Computed values

formula; symmetry; method; E_form [eV atom⁻¹]
Ga4C3; #166; r2SCAN; 0.42
TiCo2Al5; #10; HSE06; -0.07